DFT results

We ran r2SCAN on SrAg(HF2)F4 in P-1, No. 2 and found that its electron DOS effective mass is 15 mₑ, its effective density of states for electrons at room temperature is 1.5e+21 per cm³, its splitting between the lowest and second-lowest conduction bands is 4.86 eV, its hole mass is 8.4 mₑ, its density-of-states mass md* for holes is 15 mₑ and its effective density of states for holes at room temperature is 1.4e+21 per cm³. We ran r²SCAN+rVV10 on TlIn2GaCl4 in P2/m, No. 10 and found that its electron DOS effective mass is 0.36 mₑ, its effective density of states for electrons at room temperature is 5.5e+18 per cm³, its splitting between the lowest and second-lowest conduction bands is 0.07 eV, its hole mass is 0.40 mₑ, its density-of-states mass md* for holes is 0.54 mₑ and its effective density of states for holes at room temperature is 1e+19 per cm³. When Gd2Cu(SO4)2(TeO3)2 in P-1 is calculated with r2SCAN, the electron DOS effective mass is 19 mₑ, the effective density of states for electrons at room temperature is 2e+21 per cm³, the spacing of the two lowest conduction bands in the spin channel of the CBM is 1.87 eV, the density-of-states mass md* for holes is 21 mₑ, the effective density of states for holes at room temperature is 2.4e+21 per cm³ and the valence-band separation Ev1 − Ev2 within the VBM spin channel is 0.28 eV. We ran r2SCAN on HoP5O14 in C2/c and found that its electron DOS effective mass is 0.55 mₑ, its effective density of states for electrons at room temperature is 1e+19 per cm³, its splitting between the lowest and second-lowest conduction bands is 0.61 eV, its hole mass is 7.5 mₑ, its density-of-states mass md* for holes is 5.3 mₑ and its effective density of states for holes at room temperature is 3.1e+20 per cm³. We ran r2SCAN on GdY15O24 in C2 and found that its electron DOS effective mass is 0.44 mₑ, its effective density of states for electrons at room temperature is 7.4e+18 per cm³, its spacing of the two lowest conduction bands in the spin channel of the CBM is 0.44 eV, its separation between Ec↑ and Ec↓ is 0.03 eV, its hole mass is 6.0 mₑ and its density-of-states mass md* for holes is 4.8 mₑ. We ran r2SCAN on Ca4HoO(BO3)3 in Cm, No. 8 and found that its electron DOS effective mass is 0.66 mₑ, its effective density of states for electrons at room temperature is 1.3e+19 per cm³, its splitting between the lowest and second-lowest conduction bands is 0.76 eV, its hole mass is 4.1 mₑ, its density-of-states mass md* for holes is 5.1 mₑ and its effective density of states for holes at room temperature is 2.9e+20 per cm³. We ran r2SCAN on CaMg3Ta2N6 in C2/m, No. 12 and found that its electron DOS effective mass is 0.60 mₑ, its effective density of states for electrons at room temperature is 1.2e+19 per cm³, its splitting between the lowest and second-lowest conduction bands is 0.56 eV, its hole mass is 0.76 mₑ, its density-of-states mass md* for holes is 1.2 mₑ and its effective density of states for holes at room temperature is 3.2e+19 per cm³. When C2PCl9 in R-3m is calculated with r²SCAN+rVV10, the electron DOS effective mass is 2.7 mₑ, the effective density of states for electrons at room temperature is 1.1e+20 per cm³, the splitting between the lowest and second-lowest conduction bands is 0.02 eV, the hole mass is 5.2 mₑ, the density-of-states mass md* for holes is 10 mₑ and the effective density of states for holes at room temperature is 8.3e+20 per cm³. We ran r2SCAN on CaGe2NbO7 in C2 and found that its electron DOS effective mass is 7.8 mₑ, its effective density of states for electrons at room temperature is 5.4e+20 per cm³, its spacing of the two lowest conduction bands in the spin channel of the CBM is 0.08 eV, its separation between Ec↑ and Ec↓ is 0.36 eV, its hole mass is 13 mₑ and its density-of-states mass md* for holes is 11 mₑ. When KTlPuCl6 in P-31c, No. 163 is calculated with r²SCAN+rVV10, the electron DOS effective mass is 14 mₑ, the effective density of states for electrons at room temperature is 1.4e+21 per cm³, the spacing of the two lowest conduction bands in the spin channel of the CBM is 0.00 eV, the separation between Ec↑ and Ec↓ is 1.05 eV, the hole mass is 12 mₑ and the density-of-states mass md* for holes is 7.1 mₑ. We ran r2SCAN on ordered Cd0.75Zn0.25S in P-43m, No. 215 and found that its electron DOS effective mass is 0.17 mₑ, its effective density of states for electrons at room temperature is 1.7e+18 per cm³, its splitting between the lowest and second-lowest conduction bands is 2.07 eV, its hole mass is 0.94 mₑ, its density-of-states mass md* for holes is 2.6 mₑ and its effective density of states for holes at room temperature is 1.1e+20 per cm³. When Ra2LuAmO6 in Fm-3m, No. 225 is calculated with r2SCAN, the electron DOS effective mass is 14 mₑ, the effective density of states for electrons at room temperature is 1.4e+21 per cm³, the spacing of the two lowest conduction bands in the spin channel of the CBM is 0.01 eV, the hole mass is 5.1 mₑ, the density-of-states mass md* for holes is 7.6 mₑ and the effective density of states for holes at room temperature is 5.3e+20 per cm³. When TlIn5S7 in P21/m is calculated with r2SCAN, the electron DOS effective mass is 0.48 mₑ, the effective density of states for electrons at room temperature is 8.2e+18 per cm³, the splitting between the lowest and second-lowest conduction bands is 0.00 eV, the hole mass is 0.60 mₑ, the density-of-states mass md* for holes is 0.64 mₑ and the effective density of states for holes at room temperature is 1.3e+19 per cm³. We ran r²SCAN+rVV10 on C14H16BrNO4 in P21, No. 4 and found that its electron DOS effective mass is 7.9 mₑ, its effective density of states for electrons at room temperature is 5.6e+20 per cm³, its splitting between the lowest and second-lowest conduction bands is 0.00 eV, its hole mass is 3.0 mₑ, its density-of-states mass md* for holes is 5.4 mₑ and its effective density of states for holes at room temperature is 3.2e+20 per cm³. Experiment gives Ga2Te3 (α, cubic, F-43m) a hole mass of 0.23 m_e. We ran r²SCAN+rVV10 on Ga2Te3 in I41md, No. 109 and found that its electron DOS effective mass is 0.97 mₑ, its effective density of states for electrons at room temperature is 2.4e+19 per cm³, its splitting between the lowest and second-lowest conduction bands is 0.85 eV, its hole mass is 0.62 mₑ, its density-of-states mass md* for holes is 1.2 mₑ and its effective density of states for holes at room temperature is 3.2e+19 per cm³. We ran r2SCAN on Tl2PdCr2S6 in C2/m, No. 12 and found that its electron DOS effective mass is 4.3 mₑ, its effective density of states for electrons at room temperature is 2.2e+20 per cm³, its spacing of the two lowest conduction bands in the spin channel of the CBM is 0.01 eV, its hole mass is 0.80 mₑ, its density-of-states mass md* for holes is 1.3 mₑ and its effective density of states for holes at room temperature is 3.6e+19 per cm³.